First-principles data

Calculations on vacancy-mediated migration of Rh in ruthenium aluminide (space group Pm-3m) (on Al's site, paired with a vacancy of Al) with r²SCAN (remark: in the lowest pair an atom of Ru has filled the Al vacancy and left its own site empty) yield a Q<sub>Bader</sub>(Rh), lowest-energy state of -0.32 e, a μ(Rh) in the lowest-energy state of 0.12 μ_B, a ground-state relaxation volume of -1.3 Å3, a d<sub>min</sub>(Rh-Ru) in the lowest-energy configuration of 2.55 Å and a d<sub>min</sub>(Rh-Al) in the lowest-energy configuration of 2.84 Å.
With r²SCAN, we obtain for vacancy-mediated migration of Rh in niobium disilicide (space group P6<sub>2</sub>22) (on Nb's site, paired with a vacancy of Nb) a Bader charge on Rh at the saddle point of -0.74 e, a local magnetic moment on Rh in the transition state of 0 μ_B, a defect relaxation volume in the saddle-point configuration of -1.0 Å3, a shortest Rh–Si separation in the transition-state geometry of 2.50 Å and a shortest Rh–Nb separation in the transition-state geometry of 3.08 Å.